Calculated properties

Ti$_{3}$As in No. 82, Ge dopant on an As site (GeAs), 12.5% Ge / r2SCAN / density of states within about 0.4 eV of the Fermi energy: 0.803 states/eV per atom
Au$_{8}$Cu$_{4}$Bi in No. 12, neutral Au-site vacancy (VAu) (site 1 of 4), 26-atom cell / r2SCAN / density of states within about 0.4 eV of the Fermi energy: 0.332 states/eV per atom
chalcopyrite ZnGeAs2 in I-42d / r2SCAN / Hill shear modulus: 44.64 GPa / Hill Young's modulus E$_{H}$: 110.7 GPa / elastic stiffness c11: 112.2 GPa / elastic stiffness c12: 50.02 GPa / elastic stiffness c13: 50.97 GPa / elastic stiffness c33: 111.5 GPa
CaMgSb2 in Pmmn, (100) surface, 4.4 Å film / r2SCAN / mean distance to the closest neighbouring atom: 2.892 angstrom / separation of the film's two opposite outermost atomic planes: 3.467 angstrom / minimum atomic pair distance r$_{min}$: 2.759 angstrom
(001) KLiCu$_{2}$Br$_{4}$ surface in No. 23, 12.5 Å film / HSE06 / surface energy: 0.06 J m⁻²
(110) MnAu$_{8}$Cu$_{2}$ surface in No. 12, 7.7 Å film / PET-OMat-S (machine-learned potential) / surface energy: 1.05 J m⁻²
Y5SiSe4 in I4/m, neutral Se vacancy, 30-atom cell / PBEsol / density of states within about 0.4 eV of the Fermi energy: 0.413 states/eV per atom
Hf$_{4}$Zn$_{5}$GaAl$_{6}$ in No. 69, middle pair / HSE06 (remark: doubtful: the average over energy may be far from the value at the Fermi level itself, and can even change the other way) / density of states within about 0.4 eV of the Fermi energy: 0.229 states/eV per atom
Sc2TiRu3Si3 in Amm2 / PBEsol / density of states within about 0.2 eV of the Fermi energy: 0.369 states/eV per atom / Hill shear modulus: 101.8 GPa / Hill Young's modulus E$_{H}$: 258.0 GPa / Poisson's ratio (Hill): 0.267 / longitudinal wave speed c$_{L}$ in a polycrystal: 6.955 km s⁻¹ / S-wave velocity of the polycrystalline material: 3.924 km s⁻¹
(101) CaSc$_{4}$Zn$_{5}$ surface in No. 123, 13.2 Å film / HSE06 (remark: doubtful: it includes the strain energy of another functional's geometry) / surface energy: 1.41 J m⁻²
Hf$_{4}$C$_{3}$S in No. 166 / HISS / density of states within about 0.4 eV of the Fermi energy: 0.276 states/eV per atom
MgGeAs2 in I-42d, Se substituting for Ge, 1 in 8 / LDA (remark: doubtful: it includes the strain energy of another functional's geometry) / energy of substitution: 1.73 eV
RuPd$_{3}$Si$_{4}$ in No. 6 / HSE06 / calculated energy band gap: 0.00 eV
Mg$_{3}$Cd$_{4}$S$_{6}$Se in No. 8, Ga dopant on a Cd site (GaCd) (site 1 of 4), 1 in 8 / r2SCAN / calculated maximum gap around the Fermi energy: 2.068 eV / calculated gap between the highest occupied and lowest unoccupied levels: 0.000 eV
(100) Sr$_{2}$Cu surface in No. 139, 9.5 Å film / HSE06 / density of states within about 0.2 eV of the Fermi energy: 0.747 states/eV per atom
Hf$_{8}$Co$_{4}$SnSb$_{3}$ in No. 8 / PET-OMat-S (machine-learned potential) / Hill shear modulus: 52.14 GPa / Hill Young's modulus E$_{H}$: 136.1 GPa / highest Γ-point phonon frequency of the simulation cell: 241.8 1/cm / energy of mixing ΔE$_{mix}$ (reference states: Hf$_{2}$CoSn and Hf$_{2}$CoSb, both in space group P21/m): 0.829 meV/atom / Poisson's ratio (Hill): 0.305 / longitudinal wave speed c$_{L}$ in a polycrystal: 4.033 km s⁻¹
MgCdS$_{2}$ in No. 156, neutral interstitial Mg (Mg$_\text{i}$), 32-atom cell, from the pure elements / SevenNet-l3i5 (machine-learned potential) / E$_{form}$: 0.75 eV
La$_{2}$SeF$_{2}$Cl$_{2}$ in No. 166 / r2SCAN+D3(BJ) / lattice constant a: 4.193 angstrom / c: 31.16 angstrom
(001) Ca$_{2}$BN$_{2}$F surface in No. 62, 14.9 Å film / HSE06 / surface energy: 0.82 J m⁻²
BaSrMgTaO$_{6}$ in No. 216, K dopant on a Sr site (KSr), 1 in 4 / PBEsol / density of states within about 0.4 eV of the Fermi energy: 0.758 states/eV per atom
(11$\bar{2}$0) Y$_{2}$Ni$_{2}$Te surface in No. 187, 4.0 Å film / HSE06 (remark: doubtful: it includes the strain energy of another functional's geometry) / surface energy: 1.05 J m⁻²
(101) BaFe$_{2}$Si$_{2}$ surface in No. 139, 7.6 Å film / HISS / density of states within about 0.2 eV of the Fermi energy: 0.303 states/eV per atom / spin polarisation near the Fermi level: 73.46 % / largest local magnetic moment (spin contribution): 2.939 Bohr magnetons
(110) NaFeGe$_{2}$O$_{6}$ pyroxene surface, 13.1 Å film / r2SCAN+rVV10 (remark: not the ground state) / largest local magnetic moment (spin contribution): 4.025 Bohr magnetons
Bi$_{2}$Ge$_{3}$O$_{9}$ in No. 176 / HSE06 / calculated maximum gap around the Fermi energy: 4.678 eV / calculated gap between the highest occupied and lowest unoccupied levels: 4.678 eV
(010) Au$_{7}$Ag$_{5}$ surface in No. 12, 4.3 Å film / r2SCAN / density of states within about 0.2 eV of the Fermi energy: 0.265 states/eV per atom
Nb2Mn2FeAl in Cmcm / r2SCAN / ρ$_{calc}$: 7.467 g/cm³ / mean distance to the closest neighbouring atom: 2.552 angstrom / lattice constant a: 4.947 angstrom / cell length b: 8.439 angstrom / c: 8.065 angstrom / mean interatomic distance between manganese and its 12 nearest neighbouring atoms: 2.672 angstrom
(11$\bar{2}$0) ZrTi$_{2}$VN$_{4}$ surface in No. 166, 7.5 Å film / HISS / vacuum work function: 2.72 eV
enargite-type Cu$_{3}$PSe$_{4}$, I dopant on a Se site (ISe) (site 3 of 3), 1 in 16 / LDA (remark: doubtful: it includes the strain energy of another functional's geometry) / energy of substitution: 0.43 eV
(311) bcc Cr surface, 5.5 Å film / MS1 / density of states within about 0.2 eV of the Fermi energy: 0.923 states/eV per atom
LaNiGeN in P4/nmm / r2SCAN / lattice constant a: 3.852 angstrom / c: 8.638 angstrom / ρ$_{calc}$: 7.364 g/cm³ / mean distance to the closest neighbouring atom: 2.149 angstrom / minimum atomic pair distance r$_{min}$: 1.922 angstrom
Ir$_{2}$ZnGa in No. 225, Si dopant on a Ga site (SiGa), 1 in 8 / SevenNet-l3i5 (machine-learned potential) / energy of substitution: -0.34 eV
(101) SrRhGa surface in No. 129, 11.2 Å film / r2SCAN+SOC (remark: doubtful: it includes the strain energy of another functional's geometry) / surface energy: 1.06 J m⁻²